Computed values

crystal	case	functional	calculated lowest direct band-gap energy E_dir [eV]
tetragonal PTO	+2% biaxial strain in (110), no Poisson relaxation	PBE	2.915